DFT results

hydrolysis of the Sc–O bond in the Sc₂O₃ cluster model Sc(OH)F(H₂O)-OSc(OH)₂(H₂O) by H2O in aqueous solution (3 extra explicit H2O, pure water, hydrolysis reaction) was studied in ωB97M-V/SMD//B3LYP-D4 (remark: this method missed its lab check; the metal has fewer neighbors than in many solids, so may react far more easily than its film; the metal may hold too few waters; ωB97M-V's barriers on metals are below measured ones; forms with a further bridge, which can be much lower, were left out), where its gas-phase electronic contribution to ΔG‡ at 25 °C equals 57.3 kJ/mol, its contribution of implicit solvation to the free energy of activation at 25 °C equals -5.7 kJ/mol, its zero-point energy contribution to the Gibbs free energy of activation at 25 °C equals -4.8 kJ/mol, its thermal enthalpy term in the activation free energy at 25 °C equals -1.9 kJ/mol and its entropy correction (-TΔS) to the Gibbs activation energy at 25 °C equals 2.7 kJ/mol.
Within DFT-HSE06, C-for-O substitution in the Ru(0001)/a-SiO₂/Ru(0001) stack (excess O: 1.1 nm⁻²) (in the a-SiO₂ dielectric, 9.2 Å from the terminating plane of the electrode at interface 1, first shell of 2 Si, density per area 10.5×10¹³ cm⁻²) (remark: one site in one model; includes a wider rearrangement of the stack; includes a false magnetism of the electrode; far spins add noise; not checked against measurements) is found to have a ΔE_f at the electrode Fermi energy (reference states: graphite, O₂ molecule) of 7.43 eV.
lanthanum-doped In₂O₃ (Ia-3) with [La_In] = 1.9×10²¹ cm⁻³ (6.25% of that sublattice) (dopants: neutral and periodic, site neighbors: 6 O, lattice: undoped r2SCAN, site symmetry: 2, SOC: off) was studied in DFT-r2SCAN (remark: not checked against measurements; another form is close in energy, and other methods may prefer it), where its free carriers per dopant in the host bands equals 0.00.
Within DFT-r2SCAN, Cl on O's site next to interstitial H in alpha-Al2O3 (R-3c) (charge 0, atom: Al with 1 H at 1.54 Å, 4 O at 1.79 to 2.30 Å and 1 Cl at 2.38 Å, 1.5 Å from the defect) is found to have a ground-state q_Bader(Al) of 2.47 e and an Al Bader charge variation ΔQ with respect to the perfect lattice of -0.04 e.
Within r2SCAN ΔSCF, a Zn atom (with a share of the trapped electrons; neighbours O at 1.92 and 1.95 Å; nearest metal In at 2.53 Å; 2.09 Å from the defect) at an O vacancy (charge 0; the missing O was bonded to 2 In and 1 Zn; nearest metals In at 1.8 Å, Zn at 2.1 Å, In at 2.5 Å, Ga at 3.1 Å and Ga at 3.6 Å) in reduced-density amorphous InGaZnO₄ (ρ = 5.24 g cm⁻³) (remark: not checked against measurements; a learned potential made the glass) is found to have a Zn 2p BE shift vs. mean Zn BE of the defect-free film of 0.64 eV.
wurtzite AlN with Yb on 25% of the cation sites (stress-free, one quasi-random Al36Yb12N48 cell) was studied in DFT-PBEsol (remark: the same calculation in r2SCAN+rVV10 missed its lab check), where its square of the thickness-mode electromechanical coupling factor k_t equals 14.5 %.
the gas-phase ion-pair formation e⁻ + BO(OH) → B(OH)⁺ + O⁻ + e⁻ was studied in r2SCAN-D4//ωB97X-D3(BJ) (remark: not checked against measurements), where its thermochemical threshold E_th(0 K) equals 15.72 eV.
monoclinic HfO₂, space group P21/c, with Si on 3.12% and Ti on 3.12% of cation sites (relaxed lattice parameters and positions (zero stress), one Hf₃₀SiTiO₆₄ SQS, no configurational averaging) was studied in DFT (LDA), where its mean static dielectric constant at fixed strain equals 18.2, its minimum principal value of the static relative permittivity tensor at fixed strain equals 15.0, its intermediate principal component of the static permittivity tensor (clamped) equals 18.5 and its maximum principal static dielectric constant, strain-clamped equals 21.1.